Calculated properties

B on Al's site next to Y on Al's site in wurtzite AlN (P63mc) (charge -1, spin 1/2, about Cs symmetry, nucleus: B with 3 N at 1.52 to 1.59 Å and 2 Al at 2.38 to 2.39 Å, part of the defect and with the most spin) was studied in HSE06, where its quadrupole coupling eQVzz/h of ¹¹B equals -0.39 MHz, its field-gradient asymmetry η equals 0.56, its net spin on the atom (in its Voronoi cell) equals 0.430 electrons, its net s spin on the atom (in its PAW sphere) equals 0.026 electrons and its net p spin on the atom (in its PAW sphere) equals 0.219 electrons.

An In atom (neighbours O at 2.07, 2.09, 2.09, 2.16 and 2.24 Å; nearest metal Zn at 2.98 Å; 2.87 Å from the defect) at interstitial H (charge +1; as a hydroxyl; nearest metals Ga at 2.5 Å, In at 2.6 Å, In at 2.6 Å, In at 2.9 Å and In at 3.1 Å) in amorphous phase of In-Ga-Zn-O with 5:1:3 cation stoichiometry was studied in HSE06 ΔSCF on r²SCAN geometries (remark: not checked against measurements; a learned potential made the glass; without the cell's charged background, about 0.2 eV higher per unit of positive charge), where its core-level In 3d binding-energy shift (relative to its element's mean in the defect-free film) equals 0.25 eV.

Within r²SCAN+rVV10 on rescaled r²SCAN geometries, B bound to the C vacancy in ZrC (Fm-3m, #225) (remark: not checked against measurements) is found to have a log10 of the vacancies per host atom needed to trap half of the B (100 °C) of -33.3, a log10 of the vacancies per host atom needed to trap half of the B (400 °C) of -18.3 and a log10 of the vacancies per host atom needed to trap half of the B (800 °C) of -11.3.

Within r²SCAN ΔSCF on r²SCAN+rVV10 geometries, a Si atom (in a molecule with no bond to the surface; bonded to 3 H and N) of intact adsorbed SiH3(NiPr2) on bare Rh(111) (coverage 1.01 per nm²) (remark: not checked against measurements; at best metastable, as a reacted form is lower) is found to have an initial-state part of the Si 2p3/2 shift (relative to Si bonded to 3 H and N in gaseous SiH3(NiPr2), after adding the adsorbate-free surface's work function) of 0.81 eV.

Si2H6 on Ru/Si-terminated RuSi(110) (CsCl type) with 13.4 O/nm² precoverage (0.97 nm² surface supercell) was studied in r²SCAN+rVV10//rev-vdW-DF2 (remark: the same calculation in rev-vdW-DF2 missed its lab check on clean surfaces; the surface itself rearranges; it may split as it lands; the layer has a lower arrangement that the search missed; may include a further rebuilding of the surface), where its adsorption energy (negative if bound) equals -0.42 eV.

Within r²SCAN, a Ga atom (neighbours O at 1.82, 1.84 and 1.87 Å; H at 1.58 Å; nearest metal Ga at 3.02 Å; 1.58 Å from the defect) at an O vacancy holding one H (charge +1; as H on metal; the missing O was bonded to 3 Ga; nearest metals Ga at 1.5 Å, Ga at 1.9 Å, Ga at 3.4 Å, Ga at 3.6 Å and Ga at 3.6 Å) in amorphous In-Ga oxide (In:Ga = 1:5) (remark: not checked against measurements; a learned potential made the glass; includes a lasting rearrangement of the glass; without the cell's charged background, about 0.2 eV higher per unit of positive charge; with the core hole its sign may differ) is found to have an initial-state Ga 1s binding-energy shift (relative to its element's mean in the defect-free film) of 0.43 eV and an initial-state Ga 1s binding-energy shift (relative to the same atom without the defect) of 0.07 eV.

Within HSE06, In on Al's site in Al8SbAs7 (F-43m) (an ordered alloy, on the 16e site with 4 As neighbours at a mean 2.48 Å) is found to have a distance from the In atom to its nearest neighbour, As (charge 0) of 2.61 Å and a displacement of the In atom from the lattice site (charge 0) of 0.02 Å.

Within r²SCAN+rVV10, a C atom (in C3H9AlN; bonded to 3 H and N; one of 3 alike) of reacted AlH3(NMe3) (split into C3H11AlN (on Ir and O) and H (on Ir)) on Ir(111)-(2×2)-O (θ = 1/4, fcc sites) (0.98 nm⁻² coverage) (remark: other products may be lower) is found to have a bond length C-H of 1.09 Å, a bond length C-N of 1.49 Å and a height above the adsorbate-free surface's top heavy atom of 2.8 Å.

A loss peak (mostly the O-H stretch of weakly hydrogen-bonded OH bonded to Si; the higher in wavenumber of 2 such) in the infrared difference spectrum (after less before, reacting groups only, field normal to the surface, 20 cm-1 line width) of the step O-H* + RuCp2 → O-Ru(C5H5)* + CpH on α-cristobalite SiO2(101) with 4.9 single silanols per nm² (1.6 nm² cell) was studied in r²SCAN+rVV10 (remark: such values missed their lab check in r2SCAN+rVV10; the product may have lower forms), where its harmonic wavenumber equals 3771 cm-1.

Pb at the Ga position in ordered Ga0.125Al0.875N (Cm, #8) (ordered alloy) was studied in r²SCAN with HSE06 band edges (remark: this method missed its lab check on levels), where its zero phonon line (hole capture at charge 0) equals 3.42 eV, its relaxation energy (hole capture at charge 0) equals 0.80 eV, its mean phonon energy (hole capture at charge 0) equals 74 meV, its lower bound on the Huang Rhys factor (hole capture at charge 0) equals 10.9, its classical barrier to nonradiative capture (hole capture at charge 0) equals 2.15 eV and its emission width at 300 K (hole capture at charge 0) equals 0.60 eV.

An O atom (bonded to 1 In and 2 Ga; 3.19 Å from the defect) at an O vacancy (charge 0; the missing O was bonded to 2 Ga; nearest metals Ga at 1.6 Å, Ga at 1.7 Å, Ga at 2.6 Å, In at 3.3 Å and In at 3.5 Å) in amorphous ternary oxide containing indium and gallium in a mole ratio of 1 to 2 was studied in HSE06 on r²SCAN geometries (remark: such values missed their lab check; a learned potential made the glass), where its quadrupole coupling C_Q of ¹⁷O equals 5.25 MHz.

CH3OH* → CH3O* + H* on Mo(321) precovered with 1.2 C6H6/nm² (1.67 nm² surface supercell) was studied in RPBE//rev-vdW-DF2 (remark: any barrier to entering the layer is left out), where its energy of the transition state relative to the gas-phase reactant equals 0.11 eV.

Within LAK on r²SCAN geometries, an O atom (bonded to 2 Ga and 1 Zn; to 2 Ga and 2 Zn without the defect; 2.44 Å from the defect) at an O vacancy with one H 3.7 Å away (charge -1; as H on metal; the missing O was bonded to 1 In, 1 Ga and 2 Zn; the metals nearest to the vacant site are Zn at 1.6 Å, In at 2.0 Å, In at 2.2 Å, Zn at 2.3 Å and Ga at 3.0 Å) in amorphous phase of In-Ga-Zn-O with 4:2:3 cation stoichiometry (remark: such values missed their lab check; a learned potential made the glass; it may ionize in a larger cell; metals trap two of the electrons, and in HSE06 such forms are almost never as stable as charge +1) is found to have a quadrupole coupling C_Q of ¹⁷O of 4.44 MHz.

Within LAK + defect scattering theory, the C–vacancy complex (C_i–Vac_Rh) in Rh2Si (Pnma, #62) (Rh vacancy at Wyckoff 4c, nearest Si neighbor at 2.47 Å) (remark: not checked against measurements) is found to have a residual resistivity in the dilute limit (averaged over directions) of 63.4 μΩ cm per at.%.

Within r²SCAN on HSE06 geometries, the Si–Zr complex (Si_La–Zr_La) in hexagonal La2O3 (P-3m1, #164) (charge +1, spin 1/2, about Cs symmetry, nucleus: O with 5 La at 2.45 to 2.89 Å, 3.31 Å from the atom with the most spin, mean of 2 alike) (remark: this charge is never the stable one; in a test radical the isotropic part was over 25% off the all-electron value) is found to have an isotropic ¹⁷O hyperfine coupling a of -7.24 MHz and an axial ¹⁷O hyperfine coupling b (A∥ = a + 2b) of -1.49 MHz.

Within HSE06, the Ti adatom on freestanding monolayer 2H-WSe2 under 2% biaxial tensile strain (remark: such sites, shapes and spins missed their lab check) is found to have a height of the Ti atom above the sheet's outer atomic plane (charge +1) of 1.65 Å, a Bader charge of the Ti atom (charge +1) of 1.04 e, a net spin moment (charge 0) of 0.0 μB, a distance from the Ti atom to its nearest neighbour, Se (charge 0) of 2.26 Å and a Bader charge of the Ti atom (charge 0) of 1.35 e.

Within TASK, substitutional hafnium (Hf_Al) near the interface in an amorphous HfO2-on-Al2O3 stack, both layers amorphous (site in the amorphous Al2O3 film, 1.1 Å off interface 1, CN = 5 (O)) (remark: one site in one model; a metastable level in HSE06; the glass itself may hold the carrier; the same calculation in HSE06 missed its lab check) is found to have a transition level above valence band of amorphous HfO2 (+1/0) of 5.02 eV.

Within HSE06, O-site N with added F close to the a-HfO2/a-In2O3 interface (at a depth of 0.6 Å in amorphous In2O3 from interface 1) (remark: one site in one model; its depth differs with its charge; this method missed its lab check) is found to have an isotropic N-14 hyperfine coupling of the atom with the most spin (charge state -1) of 28.2 MHz.

substitutional nitrogen (N_O) near the interface in an amorphous Al2O3-on-InGa3Zn2O8 stack, both layers amorphous (site in the amorphous Al2O3 film, 5.2 Å off interface 1, CN = 4 (Al)) was studied in HSE06 (remark: one site in one model; a metastable level; includes a wider rearrangement of the stack; not converged with the cell's size; this method missed its lab check), where its transition level above valence band of amorphous Al2O3 (+4/+3) equals 0.71 eV, its transition level below conduction band of amorphous Al2O3 (+4/+3) equals 4.73 eV, its transition level above valence band of amorphous InGa3Zn2O8 (+2/+1) equals 1.67 eV, its transition level below conduction band of amorphous InGa3Zn2O8 (+2/+1) equals 1.19 eV, its transition level above valence band of amorphous Al2O3 (+2/+1) equals 1.31 eV and its transition level below conduction band of amorphous Al2O3 (+2/+1) equals 4.12 eV.

the gas-phase ligand-exchange TS for RuOF4 + Al(CH3)2Cl → RuOClF3 + Al(CH3)2F (singlet pathway, elementary step 2 of 2) was studied in ωB97X-D3(BJ), where its Al-F distance (bond that the reaction forms) equals 1.78 Å and its Al-F Mayer bond order (bond that the reaction forms) equals 0.64.

Ru (P6_3/mmc, #194) (under (0001)[2-1-10] shear, all other stress components relaxed) was studied in r²SCAN (remark: not checked against measurements; approximate; only a few wavevectors were tested), where its true stress at the first instability (by a soft phonon) equals 15.4 GPa and its engineering shear strain at the first instability equals 9.0 %.

substitutional As on one Si site 5.6 Å below the Si-terminated ZrSi2(021) surface (unit-cell axes c < a < b) was studied in r²SCAN+rVV10 on rescaled rev-vdW-DF2 geometries (remark: the same calculation in rev-vdW-DF2 missed its lab check on pure metals), where its substitution energy (As taken from gaseous AsH3 minus 3/2 H2, Si returned to solid Si) equals -0.62 eV.

An O atom (bonded to 4 Zn at 1.91 to 2.11 Å) in amorphous ternary oxide containing indium and zinc in a mole ratio of 1 to 5 (no defects, quench #4) was studied in HSE06 on r²SCAN geometries (remark: such values missed their lab check; a learned potential made the glass), where its quadrupole coupling C_Q of ¹⁷O equals 3.91 MHz.

Within r²SCAN, cleavage on the (310) plane of Si (Fd-3m) (a cut that shares one atomic plane's atoms between the two sides) (remark: this cut was chosen for its relaxed work, and a flat one may break fewer bonds; on a k-mesh that may miss the band edges) is found to have a calculated band gap (at a rigid opening of 0.15 Å) of 0.78 eV, a calculated band gap (at a rigid opening of 0.3 Å) of 0.67 eV, a calculated band gap (at a rigid opening of 0.45 Å) of 0.48 eV, a calculated band gap (at a rigid opening of 0.6 Å) of 0.25 eV, a calculated band gap (at a rigid opening of 0.76 Å) of 0.00 eV and a calculated band gap (at a rigid opening of 0.8 Å) of 0.00 eV.

Within r²SCAN, an O atom (bonded to 2 Ga and 1 Zn at 1.84 to 2.01 Å) in amorphous phase of In-Ga-Zn-O with 1:3:2 cation stoichiometry (no defects, quench #6) (remark: such values missed their lab check; a learned potential made the glass) is found to have a quadrupole coupling C_Q of ¹⁷O of 5.54 MHz and a field-gradient asymmetry η of 0.43.

Within r²SCAN+rVV10, the ligand transfer F* + SiBr4 → Br* + SiFBr3, which hands Br to a top Al atom (originally bonded to 6 F) on α-AlF3(01-12), six-coordinated site (surface unit cell of 1.92 nm²) (remark: the saddle may be that of another motion) is found to have a zero-point correction to the activation barrier (from an intermediate) of -0.01 eV and a zero-point correction to the transition-state energy (relative to the separated reactants) of 0.03 eV.

ZnO (space group P6_3mc) doped with 5.9×10²⁰ cm⁻³ of Bi replacing 1.39% of the Zn atoms (periodically repeated neutral dopants, lattice constants fixed at the undoped r2SCAN values, no SOC) was studied in TASK on r²SCAN geometries (remark: the same calculation in HSE06 missed its lab check), where its calculated change in the band gap on doping (between the host-like band edges) equals 0.125 eV.

The Ge–vacancy complex (Ge_Ga–Vac_N) in alpha-GaN (charge +1, spin 1/2, about C3v symmetry, nucleus: Ga with 4 N at 1.94 to 1.95 Å, 5.2 Å from the atom with the most spin) was studied in HSE06 (remark: the isotropic part lacks core polarization), where its principal ⁶⁹Ga hyperfine value (smallest in size) equals -12.6 MHz, its principal ⁶⁹Ga hyperfine value (middle in size) equals -13.7 MHz and its principal ⁶⁹Ga hyperfine value (largest in size) equals -13.7 MHz.

Within G0W0@ωB97X-D3(BJ)//ωB97X-D3(BJ), gaseous Mg(OH)(dmap) (name: (1-dimethylamino-2-propoxo)(hydroxo)magnesium) (remark: not checked against measurements) is found to have a binding energy of occupied level 20 (counted from the highest, with levels of like energy grouped) of 23.8 eV, a binding energy of occupied level 21 (counted from the highest, with levels of like energy grouped) of 24.1 eV, a binding energy of occupied level 22 (counted from the highest, with levels of like energy grouped) of 28.5 eV, a binding energy of occupied level 23 (counted from the highest, with levels of like energy grouped) of 28.8 eV and a binding energy of occupied level 24 (counted from the highest, with levels of like energy grouped) of 29.7 eV.

a parallel-stacked WSi2N4 bilayer at the 50% point between AbBcBbA BcCaCcB and AbBcBbA CaAbAaC (under +4% biaxial strain, stacking listed bottom to top, anions in uppercase) was studied in optB86b-vdW (remark: not checked against measurements), where its energy relative to AbBcBbA BcCaCcB stacking equals 16.63 meV per unit cell and its interlayer spacing between the facing atomic planes equals 3.065 Å.

An N atom (in C6H18HfN3; bonded to 2 C and Hf) of reacted HfCp(NMe2)3 (split into C6H18HfN3 (on Si and Ti) and C5H5 (on Ti)) on bare C54-TiSi2(001) (coverage 0.64 per nm²) was studied in PBEsol ΔSCF on r²SCAN+rVV10 geometries (remark: not checked against measurements; the thin slab distorts; the surface is metastable, as it has a lower form; other products may be lower; the hole is probably overscreened in this small cell; a charge-transfer final state, so the main line may lie higher), where its core-level N 1s binding-energy shift (relative to N bonded to 2 C and Hf in gaseous HfCp(NMe2)3, a mean over 3 such atoms, after adding the adsorbate-free surface's work function) equals -0.96 eV.

Within ωB97M-V/SMD//B3LYP-D4 with 12 explicit outer waters, the aqueous equilibrium [Zr(OH)4(H2O)2] + C6H6O ⇌ [Zr(C6H5O)(OH)3(H2O)2] + H2O (ligand, in any protonation state: phenolate) (remark: not checked against measurements, and ωB97M-V/SMD's mean absolute error on binding constants is 2.5 log units) is found to have a log10 of the equilibrium constant at 25 °C of 3.2 and a standard Gibbs energy of reaction at 25 °C of -18.1 kJ/mol.